Simulation summary

| formula | space group | case | functional | result |
|---|---|---|---|---|
| orthorhombic hafnium zirconium oxide (HfZr3O8) | Amm2 | biaxial ε_∥ = +1%, (010) plane | r2SCAN | lattice constant a 3.629 Å; lattice constant b 7.128 Å; lattice constant c 10.53 Å; density 7.073 g/cm³; mean distance to the nearest neighbour 2.064 Å; shortest distance from O to its first shell of neighbours 2.049 Å |
| monoclinic scandium aluminum nitride (Sc5AlN6) | C2/m | uniaxial [100] strain of -1% | PBE | lattice constant a 9.845 Å; lattice constant b 4.492 Å; lattice constant c 6.294 Å; density 4.214 g/cm³; mean distance to the nearest neighbour 2.177 Å; shortest distance from Sc to its first shell of neighbours 2.192 Å |